Computed values

Pb3CdS4 (Pmmm) / DFT-PBEsol / volume 24.2 A^3/atom
rhombohedral In7PAs6 (R3m, no. 160), under 6 GPa / r²SCAN+D3(BJ)-ATM / volume 25.6 A^3/atom